Computed values

Sr5Pb3F (Fmmm), neutral F interstitial, 36-atom cell by N12 → DOS within ~0.4 eV of E_F 0.557 states/eV per atom
(100)-oriented CaVAs2O8 surface (C2/m), d_slab = 8.0 Å by HSEsol → calculated band gap 1.83 eV
eulytite-type Bi4Ge3O12, Si_{Bi}, 1/8 substitution by HSE06 → unit-cell edge length a 10.61 Å, mean distance between the dopant and its 3 nearest neighbours 1.654 Å, relative change in volume per atom 0.344 %
PtAu2Zn (P4/mmm), Ni_{Au}, 1/16 substitution by HSE06 → DOS within ~0.4 eV of E_F 0.160 states/eV per atom
LaN2 (I4/mmm), V_{La}^0, lanthanum-rich, 24 atoms/cell by LDA (remark: doubtful: it includes the strain energy of another functional's geometry) → E_form 5.35 eV
Ba2AgSbO6 (I4/m), (100) surface, 11.2 Å film by MS0 → valence band maximum below the vacuum level 5.72 eV
V2Ir3Al (P4/mmm), Sn_{Al}, 1/4 substitution by r2SCAN → DOS within ~0.4 eV of E_F 0.749 states/eV per atom
(110)-oriented Sr2ZnPBi surface (Cmc21), d_slab = 8.5 Å by MVS → calculated band gap 1.15 eV
TiFeCuAl (F-43m), Cu_{Ti}^0, calculated in a cell of 32 atoms by r2SCAN → DOS within ~0.4 eV of E_F 0.501 states/eV per atom, spin polarization near E_F -1.50 %, total spin moment m_s of the cell 11.46 μ_B, maximum spin magnetic moment on a single atom 2.086 μ_B
InGa3Se3S (R3m), Al substituting for Ga (next to 1 Ga and 3 S), 1 in 12 by r2SCAN+D3(BJ)-ATM+SOC (remark: doubtful: it includes the strain energy of another functional's geometry) → substitutional energy -0.54 eV
KTl2TaSe4 (I-42m), Cd_{Tl}, 25% Cd substitution by r2SCAN (remark: doubtful) → total spin moment m_s of the cell 1 μ_B, maximum spin magnetic moment on a single atom 0.355 μ_B
zinc-blende BP, Fe_{B}, 1/27 substitution by PBEsol+U (remark: doubtful: the moment doesn't fit the electron count, so bands are partly filled on this k-mesh) → total spin moment m_s of the cell 3.596 μ_B, maximum spin magnetic moment on a single atom 2.841 μ_B
(110)-oriented Ca5Pd4Ag surface (P4/mmm), d_slab = 7.4 Å by HSE12s (remark: doubtful: it includes the strain energy of another functional's geometry) → surface energy per unit area 0.69 J m⁻²
ordered Hf0.5Zr0.5S2 (C2/m), 2D form, 2-layer slab by r2SCAN+rVV10 → valence band maximum below the vacuum level 6.74 eV
MgGeP2 (Fdd2) by mBJ → absorption edge at α = 10 μm⁻¹ 2.923 eV, power reflection coefficient at 589 nm 25.69 %, real part of the complex refractive index at 589 nm 3.056, k (589 nm) 0.000, real part of the complex refractive index at 193 nm 1.870, k (193 nm) 2.340
(110)-oriented MgIrRhAl surface (F-43m), d_slab = 10.7 Å by r2SCAN+SOC (remark: doubtful) → DOS within ~0.2 eV of E_F 0.418 states/eV per atom